| Compound | Space group | experimental value | Method | Remark | Result |
|---|---|---|---|---|---|
| pauflerite (VO(SO4)) | - | - | r2SCAN+U | - | net magnetization 0.0 Bohr magnetons per atom |
| NaLiSiS3 | No. 33 | - | DD-r2SCANH | - | DD-r2SCANH minimum direct gap minus fundamental gap 0.12 eV |
| CrTiF5 | C2/c | - | a test of r2SCAN+U's magnetic order (no splitting calculated) | - | mean AM spin splitting at the HSE06 level 0.000 eV |
| Na2HgCd | No. 216 | - | r²SCAN | - | average volume per atom 23 A^3/atom |
| YNiGe2 | No. 71 | - | r²SCAN | - | net magnetization 0.0 Bohr magnetons per atom |
| antifluorite K2Se | Fm-3m | formation enthalpy -372.6 kJ/mol | r2SCAN+rVV10 | - | formation energy from the elements -1.3 eV per atom |
| KOH·H2O | Cm | - | r2SCAN+rVV10 | - | average volume per atom 10 A^3/atom |
| Ba8Co8O23 | P63/mmc | - | r2SCAN+U | the magnetic order is undecided | maximum local moment m_max 2.88 Bohr magnetons; magnetic polarization J 0.31 T |
| Ag2Fe4Se2S5 | No. 5 | - | r²SCAN | - | formation energy from the elements -0.4 eV per atom |
| PaO2H | No. 225 | - | r²SCAN | - | formation energy from the elements -2.7 eV per atom |
| Ag2SnSe3 | Cmc21 | - | HSE06 | - | computed min. direct gap 0.69 eV |
| Y6NiZnSn | No. 71 | - | r²SCAN | - | density 5.37 g/cm^3; decomposition energy ΔE_d (compound minus competing phases) 32 meV per atom; energy of cohesion 4.19 eV per atom; density of states at the Fermi level 0.63 per eV per atom |